Crystal & Symmetry & Functional & Remark & net spin moment [μB per atom] \\
\hline
cubic Rb2Se & - & r²SCAN & - & 0.00 \\
CuMn(TeO3)2 & P2_1/c & r²SCAN & - & 0.00 \\
TiTa3O6 & R-3 & GGA-PBE & - & 0.00 \\
LiLaTi2O6 & R3 & r²SCAN & - & 0.00 \\
LiLaO & P4/nmm & vdW-DF3-opt2 & - & 0.00 \\
Sr3TaCuAs4 & C2 & GGA-PBE & - & 0.00 \\
Li2SrRu2O7 & I4/mmm & r²SCAN & - & 0.00 \\
La2Pt2Sn & Cmcm & r²SCAN & - & 0.00 \\
NaSi & C2/c & r²SCAN & - & 0.00 \\
MgSbSe2Br & C2/m & rev-vdW-DF2 & - & 0.00 \\
Li2ZnO2 & I-42d & r²SCANh & - & 0.00 \\
Ca3Y4Te5Cl8 & C2/m & r²SCAN & - & 0.00 \\
Tl2NiFeCl6 & P4/mmm & r²SCAN+U+rVV10 & - & 0.00 \\
t-Na3PS4 & - & r²SCAN+rVV10 & - & 0.00 \\
Ca2PdPt2Be & C2/m & GGA-PBEsol & - & 0.00 \\
NaZn4Sb3 & P6_3/mmc & r²SCAN & - & 0.00 \\
AgGaI4 & Pmn2_1 & r²SCAN+rVV10 & - & 0.00 \\
In2Ta3Cl9 & C2/m & r²SCAN+rVV10 & - & 0.00 \\
corundum-type Mg4Ta2O9 & - & r²SCAN & - & 0.00 \\
BaBiCuS3 & Cmcm & r²SCAN+rVV10 & - & 0.00 \\
Tl2Cu8S7 & I-4m2 & r²SCAN+rVV10 & - & 0.00 \\
FeCrVO7 & Cc & GGA-PBE & - & 0.00 \\
BeIn2S4 & Fd-3m & r²SCANh & - & 0.00 \\
Ba2FeWO6 & Fm-3m & r²SCAN & - & 0.40 \\
HfPdSi & Pnma & r²SCAN & - & 0.00 \\
RaLaCoMnO6 & P-1 & r²SCAN+U & - & 0.00 \\
Rh10Pt2As3 & Cmmm & r²SCAN & the magnetic order is undecided & 0.06 \\
LaFeO4 & Cmc2_1 & r²SCAN+U & the magnetic order is undecided & 0.56 \\
ThUB8 & Cmmm & GGA-PBE & - & 0.00 \\
Cr3Zn2C & P-3m1 & r²SCAN & - & 0.00 \\
LiMnS2 & I-42d & r²SCAN & - & 1.00 \\
Y3GaSi & Pmc2_1 & r²SCAN & - & 0.00 \\